| Compound | Symmetry | experiment | Method | Result |
|---|---|---|---|---|
| Sr3AuPO2 | Pmm2 | - | r2SCAN meta-GGA | heat of formation -2.04 eV/atom |
| Hg2OS | P1 | - | r2SCAN+rVV10 | atomic volume 21.5 Å3/atom |
| bismuth vanadium telluride Bi2VTe5 | P4/mmm | - | r2SCAN+rVV10 | atomic volume 31.0 Å3/atom |
| rubidium barium niobium telluride RbBa5Nb2Te10 | I422 | - | r2SCAN meta-GGA | heat of formation -1.38 eV/atom |
| titanium(IV) oxide-OI | Pbca | TiO2 (rutile, P42/mnm): bulk modulus 213.6 GPa (single crystal, 298 K, isothermal, ultrasonic) | r2SCAN meta-GGA | bulk modulus B_0 234 GPa |
| CdNa2SiO4 | I-42m | - | r2SCAN meta-GGA | crystal density 3.85 g cm⁻³; energy above the lowest-energy combination of other phases 46 meV/atom; cohesive energy 4.59 eV/atom |
| Sr2LaSi | P42/n | - | r2SCAN meta-GGA | maximum local magnetic moment 0.22 μ_B; net magnetization 0.00 T; modulus of the electron spin polarization P(E_F) 0.00 %; FM stabilisation energy against the most favourable competing order -59 meV per magnetic atom |
| CaRuO4 | Pbcn | - | r2SCAN meta-GGA | net spin moment 0.00 μB per atom |
| zirconium cobalt arsenide ZrCoAs | F-43m | - | the relaxation of a second structure type (r2SCAN) | DFT energy gap difference (ZrBeSi-type minus starting phase) -1.37 eV; ΔV/V for the transformation to the ZrBeSi structure type -2.7 % |
| AlSiNSeF2 | Cc | - | r2SCAN+rVV10 | heat of formation -2.21 eV/atom |
| lithium manganese tin oxide Li8Mn3Sn4O15 | C2/m | - | r2SCAN+U | modulus of elasticity in shear 56 GPa; modulus of elasticity 143 GPa |
| rhodium tungsten oxide Rh2WO6 | P42/mnm | - | r2SCAN meta-GGA | heat of formation -1.54 eV/atom |
| Be4SiN4 | Pmma | - | diffusion Monte Carlo on cohesion (with LDA's fixed nodes, against r2SCAN) | diffusion Monte Carlo correction to the cohesive energy -0.17 eV/atom |
| Ni-Al-Sn compound Ni3AlSn | P4/nmm | - | r2SCAN meta-GGA | heat of formation -0.31 eV/atom |
| CaV2O6 | Cmce | CaV2O6 (C2/m): formation enthalpy -2329.3 kJ/mol (single crystal, 298 K) | r2SCAN+rVV10 | heat of formation -2.85 eV/atom |
| CoGe | P21/c | - | r2SCAN meta-GGA | bulk modulus B_0 127 GPa |
| Mn3Li8Ge4O15 | P1 | - | r2SCAN+U | crystal density 3.71 g cm⁻³ |
| Hf-Cr-Sn compound HfCrSn2 | Immm | - | r2SCAN meta-GGA | crystal density 9.54 g cm⁻³; energy above the lowest-energy combination of other phases 75 meV/atom; cohesive energy 4.21 eV/atom; total DOS at the Fermi energy 0.48 per eV per atom |
| indium tin oxide In2SnO5 | P-1 | - | r2SCAN+rVV10 | heat of formation -1.88 eV/atom |
| ScNi3Ca4Na2O12 | C2 | - | r2SCAN meta-GGA | net spin moment 0.00 μB per atom |
| nickel iron hafnium oxide NiFeHfO5 | P-1 | - | r2SCAN+U | atomic volume 11.6 Å3/atom |
| calcium titanium carbide CaTiC | Cmcm | - | r2SCAN meta-GGA | heat of formation -0.60 eV/atom |
| tantalum tungsten nitride TaW2N5 | Cmcm | - | r2SCAN meta-GGA | crystal density 10.42 g cm⁻³; energy above the lowest-energy combination of other phases 136 meV/atom; cohesive energy 6.62 eV/atom; total DOS at the Fermi energy 0.35 per eV per atom |
| rock-salt strontium monotelluride | Fm-3m | cohesive energy 660 kJ/mol, or 3.42 eV per atom (heats of formation) | diffusion Monte Carlo on cohesion (with LDA's fixed nodes) | DMC cohesive energy 4.07 eV/atom |